{"compound": "orthorhombic B6Nb5", "space_group": "Cmmm, orthorhombic", "system": "cell chosen so that a < b", "method": "r²SCAN+SOC + Boltzmann transport", "remark": "the same calculation in r2SCAN missed its lab check", "a-axis electron mean free path at 295 K, ρλ/ρph [nm]": 10.5, "b-axis electron mean free path at 295 K, ρλ/ρph [nm]": 10.2, "electron mean free path λ along c at 295 K, from the ρλ product and the phonon-limited resistivity [nm]": 9.98, "λe along a (current-weighted, T = 295 K) [nm]": 11.2, "current-weighted electron MFP along b at 295 K [nm]": 10.9, "c-axis electron mean free path at 295 K (current-weighted average) [nm]": 10.9}
{"compound": "tetragonal Cu2LaSi2", "space_group": "I4/mmm, tetragonal", "method": "RPBE + Boltzmann transport", "remark": "the same calculation in r2SCAN missed its lab check", "a-axis electron mean free path at 295 K, ρλ/ρph [nm]": 13.6, "electron mean free path λ along c at 295 K, from the ρλ product and the phonon-limited resistivity [nm]": 12.4, "λe along a (current-weighted, T = 295 K) [nm]": 14.4, "c-axis electron mean free path at 295 K (current-weighted average) [nm]": 13.4}